Simulation summary

Al5Co6Ti [Cmmm] was studied in r2SCAN+rVV10, where its density of states within about 0.4 eV of the Fermi level equals 0.585 states/eV per atom.
AlCo4Fe2Zn [P4/nmm] was studied in PBEsol, where its density of states within about 0.4 eV of the Fermi level equals 0.515 states/eV per atom, its spin polarisation near the Fermi level equals -8.29 % and its largest spin moment on one atom equals 2.643 μB.